{"formula": "Mn2AlGaGe2", "sg": "Imma", "xc": "HSE06", "remark": "doubtful", "volume [Å^3/atom]": 17}
{"formula": "Cd3Tl2Sb3", "sg": "P-1", "case": "gallium incorporated on the cadmium sublattice (3-fold site), 1 of 12 replaced", "xc": "WC", "remark": "doubtful: it includes the strain energy of another functional's geometry", "substitution energy [eV]": 0.2}
{"formula": "ordered In0.125Ga0.875As0.25Sb0.75", "sg": "P1", "case": "neutral gallium vacancy (site 6 of 7), 32-atom supercell, elemental reference states", "xc": "MS-PBEl", "remark": "doubtful: it includes the strain energy of another functional's geometry", "formation energy E_f [eV]": 2.3}
{"formula": "ZrSe2", "sg": "R-3m", "xc": "N12-SX", "calculated band-gap energy [eV]": 1.0, "observed": "ZrSe2 (1T, P-3m1): band gap 1.1 eV"}
{"formula": "MgHfRhGa", "sg": "F-43m", "case": "neutral hafnium vacancy, 32-atom supercell, elemental reference states", "xc": "PET-OMAD-S (machine-learned potential)", "formation energy E_f [eV]": 1.4}
{"formula": "La6Ge3I5", "sg": "P-1", "case": "neutral iodine vacancy (site 1 of 3), 28 atoms per supercell", "xc": "LDA", "N(E) within ~0.4 eV of E_F [states/eV per atom]": 0.345}
{"formula": "Ga5N2P3", "sg": "Imm2", "xc": "LDA", "N(E) within ~0.2 eV of E_F [states/eV per atom]": 0.011}
{"formula": "ordered GeS0.25Se0.75", "sg": "Cmc21", "case": "sheet, 1-layer slab", "xc": "r2SCAN+rVV10", "remark": "doubtful: it relaxed to a cell whose proportions differ from the given one's by over 8%", "calculated smallest direct gap [eV]": 1.835}
{"formula": "W5Mo4", "sg": "C2/m", "case": "(100) surface, slab thickness = 18.9 Å", "xc": "r2SCAN+rVV10+SOC", "calculated band-gap energy [eV]": 0.0}
{"formula": "Pd6AuCu2Sn3", "sg": "Pmmm", "case": "neutral Cu-on-Sn antisite (next to 2 Au, 2 Cu and 8 Pd), 24-atom cell", "xc": "HSE06", "N(E) within ~0.4 eV of E_F [states/eV per atom]": 0.260}
{"formula": "ordered InP0.5Sb0.5", "sg": "P1", "xc": "r2SCAN+D3(BJ)-ATM", "calculated width of the largest electronic gap close to E_F [eV]": 0.241, "calculated E_LUMO − E_HOMO [eV]": 0.241}
{"formula": "Sc4FeAl3", "sg": "P4/mmm", "xc": "PBEsol+DMFT", "largest screened d-shell local moment in the paramagnetic phase [μ_B]": 0.206, "max. instantaneous d moment [μ_B]": 1.687, "quasiparticle mass enhancement": 1.075}
{"formula": "pyrite-type ZnO2", "case": "(110) surface, slab thickness = 8.6 Å", "xc": "HSE06", "mean distance to the closest neighbouring atom [Å]": 1.657, "height difference between the highest and lowest nuclei in the film [Å]": 8.184, "shortest interatomic contact [Å]": 1.451}
{"formula": "ordered Ga0.75Al0.25P0.75Sb0.25", "sg": "Amm2", "case": "neutral antisite gallium on the aluminum sublattice, 32 atoms per supercell", "xc": "DD-PBE0", "calculated width of the largest electronic gap close to E_F [eV]": 0.611, "calculated E_LUMO − E_HOMO [eV]": 0.611}
{"formula": "ordered Hf0.25Zr0.75", "sg": "Pmm2", "case": "neutral zirconium vacancy (site 3 of 3), 32-atom supercell, Hf-rich conditions", "xc": "r²SCAN", "formation energy E_f [eV]": 2.5}
{"formula": "Na2NiH4", "sg": "I4/mmm", "case": "palladium incorporated on the nickel sublattice, 1 of 9 replaced", "xc": "rMS-RPBEl", "remark": "doubtful: it includes the strain energy of another functional's geometry", "substitution energy [eV]": -0.4}
{"formula": "Cs3H2F", "sg": "I4/mmm", "case": "(100) surface, slab thickness = 8.7 Å", "xc": "HSEsol", "calculated band-gap energy [eV]": 2.8}
{"formula": "MgSn3O4", "case": "neutral Sn vacancy (site 1 of 2) in a sheet, 32-atom cell", "xc": "SCAN+rVV10", "remark": "doubtful", "E_vac − E_CBM [eV]": 4.4}
{"formula": "YMnFeGe2", "sg": "I-4m2", "case": "(100) surface, slab thickness = 7.8 Å", "xc": "GGA-PBEsol", "WF [eV]": 4.2}
{"formula": "SrVCoP2", "sg": "I-4m2", "case": "nickel incorporated on the cobalt sublattice, 1 of 5 replaced", "xc": "HSE06", "N(E) within ~0.4 eV of E_F [states/eV per atom]": 0.223, "DOS spin polarization near E_F [%]": 32.55, "total magnetization of the cell [μ_B]": 12.99, "maximum site-projected spin moment [μ_B]": 1.690}
{"formula": "Te", "sg": "P3121", "xc": "r²SCAN", "lattice constant a [Å]": 4.605, "c [Å]": 5.911, "observed": "a = 4.45, c = 5.88 Å (A8)"}
{"formula": "AgCuHgSiS4", "sg": "I-4", "case": "antimony incorporated on the sulfur sublattice, 1 of 16 replaced", "xc": "r2SCAN+D3(BJ)", "calculated E_LUMO − E_HOMO [eV]": 0.000}
{"formula": "Hf2Zr2MoC5", "sg": "R3m", "xc": "rev-vdW-DF2", "N(E) within ~0.4 eV of E_F [states/eV per atom]": 0.242}
{"formula": "HfTaW2Si2", "sg": "Fmm2", "case": "(110) surface, 8.7 Å film", "xc": "r2SCAN+SOC", "N(E) within ~0.2 eV of E_F [states/eV per atom]": 0.693}
{"formula": "Rb2MgMnF6", "sg": "P4/mmm", "xc": "r2SCAN+rVV10", "remark": "not the ground state", "maximum site-projected spin moment [μ_B]": 4.391}
{"formula": "BaScIrO6", "sg": "P312", "case": "(11-20) surface, slab thickness = 10.6 Å", "xc": "GGA-PBEsol", "E_vac − E_CBM [eV]": 5.7}
{"formula": "Cu3SbSe4", "sg": "I-42m", "case": "Pd substituting for Sb, 1 in 4", "xc": "optB86b-vdW", "N(E) within ~0.4 eV of E_F [states/eV per atom]": 0.451}
{"formula": "Sr3Ag8In3", "sg": "C2/m", "case": "neutral In vacancy (next to 4 Ag and 4 In), 28-atom cell, from the pure elements", "xc": "PET-MAD-S 1.6 (machine-learned potential)", "formation energy E_f [eV]": 1.1}
{"formula": "ordered PbS0.25Se0.75", "sg": "C2/m", "case": "(010) surface, slab thickness = 6.4 Å", "xc": "HISS", "valence band maximum below the vacuum level [eV]": 4.8}
{"formula": "LaFeSn3", "sg": "I4mm", "case": "nickel incorporated on the iron sublattice, 1 of 5 replaced", "xc": "OFR2", "remark": "doubtful: it includes the strain energy of another functional's geometry", "substitution energy [eV]": -0.9}
{"formula": "Ta3W2Mo3", "sg": "Immm", "case": "(100) surface, 4.8 Å film", "xc": "r²SCAN", "surface formation energy [J m⁻²]": 3.7}
{"formula": "In2CuMnS4", "sg": "I-42m", "case": "thallium incorporated on the indium sublattice, 1 of 8 replaced", "xc": "GGA-PBEsol", "substitution energy [eV]": 0.2}